Within vdW-DF-cx, YGeH (Cmcm) is found to have a V/N of 15.1 A^3/atom.
Within r2SCAN meta-GGA, TaMnRu2 intermetallic (Fm-3m, No. 225) is found to have a V/N of 14.8 A^3/atom.
Within r2SCAN+rVV10, CsRbMgCd2Te4 (Ima2) is found to have a V/N of 36.8 A^3/atom.
Within r2SCAN+rVV10, zinc beryllium selenide (ZnBe2Se3) (Cc, No. 9) is found to have a V/N of 18.7 A^3/atom.